Computed values

SiN₀.₃₆O₁.₄₅/InGaSb₂ interface; r2SCAN (remark: a learned potential made the glass; this method failed its lab check); insulator density 2.407 g/cm3; optical dielectric constant of the insulator 2.474
tetragonal silver tetrafluoroaurate (112) deposited on tetragonal BaCu₂O₂(112); r²SCAN+rVV10 with HSE06 band edges; valence band offset ΔE_v (positive if lower in BaCu₂O₂) -1.03 eV; conduction band offset ΔE_c (positive if lower in BaCu₂O₂) -1.31 eV
NbNi/hafnium silicate stack; r2SCAN (remark: a learned potential made the glass; this method failed a lab check: effective work function on HfO₂); EWF 4.459 eV
Fm-3m CoSi2(110) on Cmcm Ta3N5(001); r²SCAN+rVV10 (remark: this method failed a lab check: work of separation); work of separation (WoS) 1.96 J/m²
cubic strontium fluoride (111)/α-W(110); r²SCAN+rVV10 (remark: an idealized interface; this method failed its lab check); relaxed-ion A/C of the interface -2.5 m²/F; interface contribution to EOT (relaxed ions) -0.9 Å
triclinic Te₃SeO₈(001)/hexagonal aluminum nitride (10-10); r²SCAN+rVV10; work of separation (WoS) 1.62 J/m²; shortest interfacial contact distance 1.79 Å; interface dipole potential step ΔV 0.15 eV
C2/m NbSb2(20-1) on Fm-3m SrO(100); r²SCAN+rVV10 with HSE06 band edges (remark: this method failed a lab check: a barrier's change between two metals on one substrate); n-type Schottky barrier 2.37 eV; p-type Schottky barrier 2.41 eV
Ni(111) on LiNbO3(11−20) (lithium niobate structure); r²SCAN+rVV10 (remark: this method failed a lab check: a work of adhesion's change between two substrates); interfacial cleavage energy 1.34 J/m²; metal–substrate work of adhesion W_a (not exceeding 2σ_metal) 1.34 J/m²; Young contact angle θ_Y 117 °